Computed values

Crystal; Symmetry; Case; Theory; Remark; Result
full-Heusler FeCo2Ga; -; Si at the Co position (Si_Co), site fraction 1/16; r2SCAN+rVV10; -; "density of states within about 0.4 eV of the Fermi energy 0.387 states/eV per atom; spin polarisation near the Fermi level -10.20 %; total magnetization of the cell 41.32 μ_B; maximum site-projected spin moment 3.001 μ_B"
ScGe2BiTe5; R3m, rhombohedral; Al at the Ge position (Al_Ge) (site 1 of 2), 25% Al doping; rev-vdW-DF2; -; density of states within about 0.4 eV of the Fermi energy 0.312 states/eV per atom
Ta2Nb5Rh; I4/mmm; -; GGA-PBEsol; -; density of states within about 0.4 eV of the Fermi energy 0.821 states/eV per atom
A15 Ta3Sn; -; Be at the Sn position (Be_Sn), 12.5% Be doping; HSE06 hybrid DFT; doubtful: the average over energy may be far from the value at the Fermi level itself, and can even change the other way; density of states within about 0.4 eV of the Fermi energy 0.796 states/eV per atom
PuS; Fm-3m; Se substituting for S, 1 in 16; DFT-LDA; -; "density of states within about 0.4 eV of the Fermi energy 2.809 states/eV per atom; spin polarisation near the Fermi level 86.18 %; total magnetization of the cell 86.93 μ_B; maximum site-projected spin moment 4.785 μ_B"
Ag2NiCr2Se6; C2/m, monoclinic; neutral vacancy on the Se sublattice (V_Se) (site 2 of 2), supercell size: 33 atoms; r2SCAN+rVV10; -; "density of states within about 0.4 eV of the Fermi energy 0.275 states/eV per atom; total magnetization of the cell 0.097 μ_B; maximum site-projected spin moment 3.053 μ_B"
LaCo4Ga; P-6m2, hexagonal; Cd at the Ga position (Cd_Ga), site fraction 1/6; HSE06 hybrid DFT; doubtful: the cells may be in different spin or electronic states, so their differences needn't come from the stated change; "density of states within about 0.4 eV of the Fermi energy 0.391 states/eV per atom; spin polarisation near the Fermi level -27.13 %; total magnetization of the cell 37.07 μ_B; maximum site-projected spin moment 1.913 μ_B"
In5Ga2As2Sb5; R3m, rhombohedral; -; r2SCAN meta-GGA; -; density of states within about 0.4 eV of the Fermi energy 0.052 states/eV per atom
CaY2Te3; P-3m1; neutral Te-on-Ca antisite, 24-atom cell; MS0; -; density of states within about 0.4 eV of the Fermi energy 0.357 states/eV per atom
Nb2Ti3C5; R-3m, rhombohedral; -; HSE06 hybrid DFT; -; density of states within about 0.4 eV of the Fermi energy 0.235 states/eV per atom
SrRh2SiGe; Cmme; -; r2SCAN meta-GGA; -; density of states within about 0.4 eV of the Fermi energy 0.482 states/eV per atom
Fe4CoAl2; R-3m, rhombohedral; neutral Al-on-Fe antisite (Al_Fe) (next to 4 Al, 3 Co and 7 Fe), supercell size: 28 atoms; r2SCAN meta-GGA; -; "density of states within about 0.4 eV of the Fermi energy 0.597 states/eV per atom; spin polarisation near the Fermi level -34.45 %; total magnetization of the cell 40.41 μ_B; maximum site-projected spin moment 2.719 μ_B"
Ca2Pt3PdSi4; C222, orthorhombic; neutral native Si interstitial (Si_i), supercell size: 30 atoms; HSE06 hybrid DFT; -; density of states within about 0.4 eV of the Fermi energy 0.295 states/eV per atom
W2MnB2; P4/mbm, tetragonal; Fe at the Mn position (Fe_Mn), site fraction 1/6; GGA-PBEsol; not the ground state; "density of states within about 0.4 eV of the Fermi energy 0.526 states/eV per atom; spin polarisation near the Fermi level 11.27 %; total magnetization of the cell 11.34 μ_B; maximum site-projected spin moment 1.749 μ_B"
RuCo2NiAl4; P4/mmm, tetragonal; Pd at the Ru position (Pd_Ru), site fraction 1/4; optB88-vdW; -; density of states within about 0.4 eV of the Fermi energy 0.439 states/eV per atom
Ru5Rh; C2/m, monoclinic; neutral vacancy on the Rh sublattice (V_Rh), supercell size: 36 atoms; GGA-PBEsol; -; density of states within about 0.4 eV of the Fermi energy 0.910 states/eV per atom
LaPdPb; P31m, trigonal; In at the Pb position (In_Pb), site fraction 1/9; r2SCAN meta-GGA; -; density of states within about 0.4 eV of the Fermi energy 0.408 states/eV per atom
ordered MoVS1.5Se2.5; Pm, monoclinic; Ta at the vanadium position (Ta_V) (site 2 of 2), site fraction 1/4; GGA-PBEsol; -; density of states within about 0.4 eV of the Fermi energy 0.544 states/eV per atom
SrAuAs; P-6m2, hexagonal; Cu at the Au position (Cu_Au) (site 2 of 2), site fraction 1/12; r2SCAN meta-GGA; -; density of states within about 0.4 eV of the Fermi energy 0.117 states/eV per atom
CsCl-type PdIn; -; Ti at the In position (Ti_In), 6.25% Ti doping; HSE06 hybrid DFT; -; density of states within about 0.4 eV of the Fermi energy 0.354 states/eV per atom
Nb5Ge2Sb; I4/mcm, tetragonal; neutral H interstitial (H_i), supercell size: 32 atoms; GGA-PBEsol; doubtful: it relaxed to a cell whose proportions differ from the given one's by over 8%; density of states within about 0.4 eV of the Fermi energy 0.570 states/eV per atom
NbMoSe4; Cm; -; LAK; -; density of states within about 0.4 eV of the Fermi energy 0.386 states/eV per atom
Sc4InBiO; P2_1/m, monoclinic; -; HSE06 hybrid DFT; -; density of states within about 0.4 eV of the Fermi energy 0.622 states/eV per atom
Ti2TaW3N6; Pmm2; -; GGA-PBEsol; -; density of states within about 0.4 eV of the Fermi energy 0.214 states/eV per atom
YSb4Te7; P-3m1; -; r2SCAN+D3(BJ); -; density of states within about 0.4 eV of the Fermi energy 0.421 states/eV per atom
TiSi2; P3212; Al substituting for Ti, 1 in 9; r2SCAN meta-GGA; doubtful: the average over energy may be far from the value at the Fermi level itself, and can even change the other way; density of states within about 0.4 eV of the Fermi energy 0.372 states/eV per atom
Ta5WMo6; Immm, orthorhombic; -; AM05+U; -; density of states within about 0.4 eV of the Fermi energy 0.638 states/eV per atom
Ti12Cu3Ni; I4/mmm, tetragonal; -; HSE06 hybrid DFT; -; density of states within about 0.4 eV of the Fermi energy 0.714 states/eV per atom
WMoC; Pca2_1, orthorhombic; -; GGA-PBEsol; -; density of states within about 0.4 eV of the Fermi energy 0.521 states/eV per atom
La8P3NS3; R-3m, rhombohedral; Te at the P position (Te_P), site fraction 1/6; SOGGA11; -; density of states within about 0.4 eV of the Fermi energy 0.613 states/eV per atom
Y6Ge2As3Se; P-1, triclinic; -; SG4; -; density of states within about 0.4 eV of the Fermi energy 0.367 states/eV per atom
Au5Cu; P-62m, hexagonal; -; r2SCAN+rVV10; -; density of states within about 0.4 eV of the Fermi energy 0.314 states/eV per atom